rev-vdW-DF2 run on SiHF adsorbed on Si-terminated HfSi(210) (axes b < c < a) finished: shortest bond from adsorbate F to surface Hf = 2.22 Å, shortest bond from adsorbate Si to surface Si = 2.46 Å, shortest bond from adsorbate Si to surface Hf = 2.61 Å, F-Si bond length within the adsorbate = 1.80 Å, Si-H bond length within the adsorbate = 1.50 Å